Simulation summary

V4InC2As (P-6m2), (11-20)-oriented surface, film thickness 7.6 Å by GGA-PBEsol → vacuum work function 4.11 eV
WSi4C5 (R3m), V substituting for W, 1 in 4 by HSE → near-Fermi-level density of states (DOS, window half-width ≈ 0.4 eV) 0.146 states/eV per atom
OsAl2 (I4/mmm), (001) surface, 16.6 Å film by r²SCAN → vacuum work function 3.19 eV
Zn2MnPN4 (Fmm2) by HSE → calculated widest band gap in the vicinity of the Fermi level 1.221 eV, calculated E_LUMO − E_HOMO 1.142 eV, highest spin magnetic moment among all atomic sites 3.560 μB
Ti4C2PSe (P-6m2), (11-20)-oriented surface, film thickness 4.8 Å by r²SCAN → calculated band gap 0.00 eV
Sr5Ca2 (C2/c) by r²SCAN → lattice constant a 18.76 angstrom, cell parameter along the b axis 7.221 angstrom, c 10.93 angstrom, ρ_calc 2.326 g/cc, average nearest-neighbor distance 4.121 angstrom, interaxial angle β in the conventional cell 92.65 deg
ordered Sn0.5Si0.25Ge0.25SSe (P-1) by HSE12 → hole effective mass (harmonic mean over directions) 0.425 m_0
NbMoO4 (I-4m2) by PBEsol+DMFT → largest screened d-shell local moment in the paramagnetic phase 0.231 μB, largest instantaneous d-shell magnetic moment 1.676 μB